Q: What does r²SCAN give for V(B) in cubic BAs (lowest-energy configuration for each charge state) (remark: the spin is unsure; not checked against measurements)?
A: The relaxation volume for q = -1, EF at the VBM is -1.5 Å^3, the charge-state -1 relaxation volume, Fermi level pinned to the conduction band edge is -0.4 Å^3, the lower bound over defect orientations of the formation energy change per unit tensile biaxial strain in the (001) plane, charge -1, Fermi level at VBM is -24 meV/%, the maximum dE_f/dε over defect orientations for biaxial tensile strain in the (001) plane, q = -1, EF at the VBM is 109 meV/%, the dE_f/dε for uniaxial stress ∥ [110] (ε > 0 in tension, q = -1, EF = E_VBM, min. over orientations) is -12 meV/% and the strain coefficient of the formation energy (tension positive) for uniaxial loading along [110] with free lateral relaxation, most positive over orientations, charge -1, Fermi level at EV is 53 meV/%.

Task: estimate the r2SCAN-D4//ωB97X-D3(BJ) result for the gas-phase dissociative electron attachment e⁻ + Zr(MeCp)2Me → Zr(MeCp)Me⁻ + MeCp (remark: not checked against measurements; a ground state's spin is unsure).
Answer: Eth (thermochemical, 0 K) 3.86 eV

Task: estimate the r2SCAN+rVV10 result for one Cr atom on a free-standing 1H-MoSe₂ monolayer with an Se tetravacancy, two adjacent sites vacant in both the top and bottom faces (landing site, 77 atoms in the sheet supercell).
Answer: HOMO energy relative to the vacuum level on the atom's side -5.04 eV and lowest unoccupied level relative to vacuum on the atom side -4.69 eV

Q: What does r2SCAN-D4//ωB97X-D3(BJ) give for the gas-phase dissociative electron attachment e⁻ + BiPh2 → BiPh + Ph⁻ (remark: not checked against measurements)?
A: The Eth (thermochemical, 0 K) is 1.20 eV.

Q: What does r²SCAN give for wurtzite AlN with Mg on 4.17% of the cation sites and Ta on 2.08% of the cation sites (stress-free, one quasi-random Al45Mg2TaN48 cell, single domain) (remark: the same calculation in r2SCAN+rVV10 missed its lab check)?
A: The d33 piezoelectric coefficient is 5.8 pm/V, the d31 piezoelectric coefficient is -2.3 pm/V, the d15 piezoelectric coefficient is -2.5 pm/V and the d33,f of a substrate-clamped film along the c axis is 4.43 pm/V.

Task: estimate the r2SCAN ΔSCF on HSE06 geometries result for an N atom (bonded to 1 H at 1.01 Å and 3 Ga at 1.95 to 1.96 Å; bonded to the added H; 3.5 Å into the GaN from the interface at the N face (000-1) of GaN) at interstitial H (charge +1; 2.5 Å into the GaN from the interface at the N face (000-1) of GaN) in a stack of SiO₂/GaN structure with polar interfaces (remark: atoms' shifts narrowly missed their lab check; one small model of the interface).
Answer: shift in the nitrogen 1s core-electron binding energy from its mean inside the pristine GaN 1.31 eV

Task: estimate the r2SCAN+rVV10 result for W(CO)₆ on pristine TiN(111) with an outermost Ti layer (associative (non-dissociative) adsorption at 1.08 nm⁻²) (remark: the slab's magnetism is unchecked; the slab's magnetism is probably much exaggerated).
Answer: surface deformation energy 2.22 eV, adsorbate deformation energy 14.90 eV, adsorbate-surface interaction energy E_int at the adsorbed geometry -27.12 eV and non-local dispersion part of the adsorption energy -1.05 eV

Q: What does scalar-relativistic CCSD(T) give for the isolated neutral Ru–I diatomic system (state: lowest found, energy reference: free atoms) (remark: not checked against measurements)?
A: The energy relative to the separated atoms at R = 2.4 Å is -2.757 eV.